DFT (PBE) run on CsAu3Sn4 [P-3m1] finished: atomic volume = 29.5 A^3/atom
Our DFT code (PBE-D4) run on zeolitic SiGeO4 (IZA code STF) under 6 bar at 365 K, N2 containing 5% Cl2 finished: selectivity factor = 175
Quantum ESPRESSO (PBE, equivalent core) run on H3CO-Si-NH-Si(O)(O)-H dimer configuration (ε = −1%) finished: shift of the oxygen 1s core level = 0.30 eV, 2p core-level shift (CLS) of the right-hand silicon atom = 3.37 eV
r2SCAN meta-GGA run on intermetallic HfTaAl6 [P4/mmm, tetragonal] finished: atomic volume = 16.3 A^3/atom